DFT results

Task: estimate the DFT-r2SCAN result for phenakite-type Be2GeO4 (21-31).
Answer: IP 7.80 eV

Q: What does r2SCAN+rVV10 give for InSnSiAs (11-20) (space group R3m, #160)?
A: The IP is 4.91 eV.

Q: What does DFT-r2SCAN give for the (001) surface of orthorhombic Sr2Si (space group Pnma)?
A: The IP is 2.47 eV.

Task: estimate the r2SCAN+rVV10 result for the (20-1) surface of Mg8CuAg7Sb8 (space group C2).
Answer: IP 4.35 eV